First-principles data

FeCo2Ge2 (space group Pmma, No. 51), Sb_Ge defect (9-fold site), 12.5% Sb | r2SCAN+rVV10 | density of states within about 0.4 eV of the Fermi level 0.606 states/eV per atom | spin polarisation near the Fermi level -32.27 % | net spin moment of the cell 14.97 μB | largest spin moment on one atom 2.783 μB
BaLaRu2Ge2 (space group P4mm, No. 99), Pt_Ru defect, 1 in 8 | SOGGA | density of states within about 0.4 eV of the Fermi level 0.664 states/eV per atom
Y3AlC3 (space group Pmma), Ga substituting for Al, 1 in 4 | SOGGA (remark: doubtful: it includes the strain energy of another functional's geometry) | substitution energy -0.20 eV
magnesium selenite (MgSeO3) (space group Pnma, No. 62), (100) surface, 11.8 Å film | HSE06 | surface energy 0.58 J/m²
YZrZn (space group Cmcm, No. 63), Hf_Zr defect, 1 in 12 | r2SCAN+SOC | substitution energy 0.10 eV
La3Cr2N6 (space group I4/mmm, No. 139), (101) surface, 7.5 Å film | r2SCAN (remark: doubtful) | surface energy 1.13 J/m²
Mg8SiSn3, slab model of the (111) surface, about 12 Å thick | PBEsol | theoretical smallest direct gap 0.242 eV
Zr6RuTeSe (space group P-6, No. 174) | rSCAN | density of states within about 0.4 eV of the Fermi level 0.750 states/eV per atom
PdTe2 (space group P-3m1) | r2SCAN+SOC | density of states within about 0.4 eV of the Fermi level 0.457 states/eV per atom
WMoSSe3 (space group Pm), sheet, 1 layer | rev-vdW-DF2 (remark: doubtful) | mean electron mass 0.50 electron masses
Y2SbTe (space group P4/mmm, No. 123), (110) surface, 9.2 Å film | HSE06 (remark: doubtful: it includes the strain energy of another functional's geometry) | surface energy 0.49 J/m²
CrNiP (space group P-62m), As substituting for P (9-fold site), 1 in 9 | r2SCAN | lattice constant a 5.980 Å | lattice constant c 3.525 Å | mean distance from the doped site to its 9 nearest neighbours 2.415 Å | change in volume per atom 1.556 %
Cd5Zn2S6Se (space group R3m) | LDA | theoretical widest gap near the Fermi level 0.788 eV | theoretical gap between filled and empty levels 0.788 eV
Al5P3As2 (space group Cm, No. 8), (010) surface, 7.8 Å film | r2SCAN | surface energy 0.94 J/m²
LaNi6Si4 (space group P-6m2, No. 187), Bi_Si defect (9-fold site), 1 in 12 | optB88-vdW (remark: doubtful: it includes the strain energy of another functional's geometry) | substitution energy 2.74 eV
In2TeS (space group Pmn21, No. 31) | rMS-RPBEl (remark: doubtful: the k-points may have missed a band edge, or a crossing of bands) | theoretical band gap 0.85 eV